First-principles data

compound & space group & system & functional & remark & in-plane (basal) diffusion activation energy Q of Si at 300 °C (net atomic transport, not tracer) [eV] & common logarithm of the basal-plane net-transport diffusivity (not the tracer value) of silicon in cm²/s at 100 °C & common logarithm of the basal-plane net-transport diffusivity (not the tracer value) of silicon in cm²/s at 300 °C & common logarithm of the basal-plane net-transport diffusivity (not the tracer value) of silicon in cm²/s at 400 °C \\
\hline
CaSi2 & R-3m & 0.2 at.% excess Ca & RPBE + transition-state theory with r2SCAN vibrations & the same calculation in r2SCAN missed its lab check on diffusion in compounds; a lower path may exist & 0.29 & -8.6 & -6.8 & -6.4 \\